Simulation summary

1. CGeSi6 (R3m): GFN1-xTB (tight binding) density of states within about 0.2 eV of the Fermi level 0.430 states/eV per atom
2. Li<sub>2</sub>In (I4/mmm, #139), with the lattice vectors of Mg<sub>2</sub>In: DFT-r2SCAN density of states within about 0.2 eV of the Fermi level 0.326 states/eV per atom, Drude plasma energy (mean over directions) 6.534 eV, Drude plasma energy (in the basal plane) 7.066 eV, Drude plasma energy (along c) 5.312 eV, resistivity times mean free path, ρλ (mean over directions) 13.20 10⁻¹⁶ Ω m², resistivity times mean free path, ρλ (in the basal plane) 11.62 10⁻¹⁶ Ω m²
3. LuAlSi (Cmcm, #63): DFT-PBEsol density of states within about 0.2 eV of the Fermi level 0.278 states/eV per atom, Drude plasma energy (mean over directions) 4.385 eV, resistivity times mean free path, ρλ (mean over directions) 18.22 10⁻¹⁶ Ω m²
4. Pt3In2Cu (P-3m1): DFT-HSE06 density of states within about 0.2 eV of the Fermi level 0.284 states/eV per atom
5. CuTa<sub>2</sub>Sb<sub>3</sub> (P-4m2, #115), with the lattice vectors of CuZr<sub>2</sub>Sb<sub>3</sub>: DFT-HSE06 density of states within about 0.2 eV of the Fermi level 0.487 states/eV per atom
6. Sc<sub>4</sub>CuPd<sub>3</sub> (P4/mmm, #123): DFT-PBEsol (remark: doubtful) density of states within about 0.2 eV of the Fermi level 0.609 states/eV per atom
7. TaPtSi (P6<sub>3</sub>mc, #186): DFT-HSE06 density of states within about 0.2 eV of the Fermi level 0.456 states/eV per atom
8. BaAu<sub>2</sub> (P6/mmm, #191): DFT-PBEsol (remark: doubtful) density of states within about 0.2 eV of the Fermi level 0.370 states/eV per atom, mean Fermi velocity 5.912 10⁵ m/s
9. WPd<sub>3</sub> (I4/mmm, #139): rev-vdW-DF2 density of states within about 0.2 eV of the Fermi level 0.670 states/eV per atom, mean Fermi velocity 3.863 10⁵ m/s
10. VS<sub>2</sub> (R-3m, #166), with the lattice vectors of TaS<sub>2</sub>: TM density of states within about 0.2 eV of the Fermi level 0.432 states/eV per atom, mean Fermi velocity 1.157 10⁵ m/s, spin polarisation near the Fermi level 96.09 %, largest spin moment on one atom 1.140 μB
11. NbTi3Si4 (Pm): DFT-PBEsol density of states within about 0.2 eV of the Fermi level 0.494 states/eV per atom, shear modulus (Hill average) 106.1 GPa, Young's modulus (Hill average) 262.6 GPa, Poisson's ratio (Hill average) 0.238, longitudinal speed of sound in a polycrystal 7.897 km/s, transverse speed of sound in a polycrystal 4.633 km/s
12. AgNiP (F-43m, #216): OFR2 density of states within about 0.2 eV of the Fermi level 0.664 states/eV per atom, mean Fermi velocity 5.840 10⁵ m/s
13. rhombohedral LaFeO<sub>3</sub>, biaxially strained by +1.2% in the (0001) plane: r²SCAN+rVV10 density of states within about 0.2 eV of the Fermi level 0.164 states/eV per atom, spin polarisation near the Fermi level -16.37 %, largest spin moment on one atom 4.050 μB, energy relative to the unstrained cell 3.386 meV/atom, mean in-plane stress, positive in tension 4.057 GPa [experiment: unstrained LaFeO3 (Pnma): ordered moment 4.6 μB (for Fe)]
14. LiAu<sub>2</sub>Sn (Fm-3m, #225): WC density of states within about 0.2 eV of the Fermi level 0.287 states/eV per atom
15. PtPdSe<sub>4</sub> (C2/m, #12), (100) biaxial strain, ε<sub>∥</sub> = +1.5%, ε<sub>⊥</sub> = 0: r²SCAN+D3(BJ)-ATM density of states within about 0.2 eV of the Fermi level 0.304 states/eV per atom, energy relative to the unstrained cell 6.236 meV/atom, mean in-plane stress, positive in tension 3.150 GPa
16. TiPtCoAl (F-43m, #216): SCAN (remark: not the ground state) density of states within about 0.2 eV of the Fermi level 0.197 states/eV per atom, mean Fermi velocity 2.766 10⁵ m/s, spin polarisation near the Fermi level 70.24 %, largest spin moment on one atom 1.704 μB
17. HfTa<sub>2</sub>AlC<sub>4</sub> (Pmmm, #47): DFT (LDA) density of states within about 0.2 eV of the Fermi level 0.213 states/eV per atom
18. Zr3GaC (Pm-3m): DFT (LDA) density of states within about 0.2 eV of the Fermi level 0.454 states/eV per atom
19. Gd2Ru3Pt (R-3m): DFT-r2SCAN (remark: doubtful) density of states within about 0.2 eV of the Fermi level 0.777 states/eV per atom, spin polarisation near the Fermi level -8.68 %, shear modulus (Hill average) 45.74 GPa, Young's modulus (Hill average) 125.3 GPa, elastic constant C11 227.9 GPa, elastic constant C12 167.9 GPa
20. YZr2N3 (I4/mmm): DFT-r2SCAN density of states within about 0.2 eV of the Fermi level 0.260 states/eV per atom
21. Ti<sub>3</sub>FeRh<sub>2</sub> (P4/mmm, #123), with the lattice vectors of Zr<sub>3</sub>FeRh<sub>2</sub>: vdW-DF2 (remark: doubtful) density of states within about 0.2 eV of the Fermi level 1.119 states/eV per atom, spin polarisation near the Fermi level 10.72 %, largest spin moment on one atom 1.697 μB
22. MgZr<sub>2</sub>Ir<sub>3</sub> (P4/mmm, #123): DFT-r2SCAN density of states within about 0.2 eV of the Fermi level 0.461 states/eV per atom, Drude plasma energy (mean over directions) 5.036 eV, Drude plasma energy (in the basal plane) 6.008 eV, Drude plasma energy (along c) 1.976 eV, resistivity times mean free path, ρλ (mean over directions) 12.53 10⁻¹⁶ Ω m², resistivity times mean free path, ρλ (in the basal plane) 8.850 10⁻¹⁶ Ω m²
23. YAuIn (P-62m): WC density of states within about 0.2 eV of the Fermi level 0.353 states/eV per atom
24. LaNiCuSi2 (I-4m2): TM density of states within about 0.2 eV of the Fermi level 0.430 states/eV per atom
25. Mg<sub>6</sub>IrPd<sub>2</sub> (P-3m1, #164): DFT-PBEsol density of states within about 0.2 eV of the Fermi level 0.366 states/eV per atom
26. LaScNi<sub>2</sub>Sn<sub>2</sub> (P-3m1, #164): DFT (LDA) density of states within about 0.2 eV of the Fermi level 0.499 states/eV per atom
27. NbNi (P4/mmm), on the lattice of NbPt: DFT-PBEsol density of states within about 0.2 eV of the Fermi level 1.012 states/eV per atom, mean Fermi velocity 4.013 10⁵ m/s, largest spin moment on one atom 0.000 μB
28. Hf<sub>4</sub>AlSiC<sub>2</sub> (P-6m2, #187), with the lattice vectors of Ti<sub>4</sub>AlSiC<sub>2</sub>: DFT (LDA) density of states within about 0.2 eV of the Fermi level 0.333 states/eV per atom
29. VPtS3Te (P3m1), on the lattice of SnPtS3Te: rVV10 density of states within about 0.2 eV of the Fermi level 0.458 states/eV per atom, spin polarisation near the Fermi level 82.02 %, largest spin moment on one atom 1.352 μB
30. RuIrGe<sub>2</sub> (P4/mmm, #123): DFT-PBEsol density of states within about 0.2 eV of the Fermi level 0.699 states/eV per atom, mean Fermi velocity 3.797 10⁵ m/s, elastic constant C11 237.5 GPa, elastic constant C12 280.4 GPa, elastic constant C13 184.8 GPa, elastic constant C33 329.8 GPa
31. W<sub>2</sub>B (I4/mcm, #140), uniaxial ε_[100] = +4.5%, ε<sub>⊥</sub> = 0: DFT-r2SCAN density of states within about 0.2 eV of the Fermi level 0.548 states/eV per atom, energy relative to the unstrained cell 40.24 meV/atom, uniaxial stress, positive in tension 21.84 GPa
32. WV3N4 (Pmm2), on the lattice of WMo3N4: LDA+SOC density of states within about 0.2 eV of the Fermi level 0.438 states/eV per atom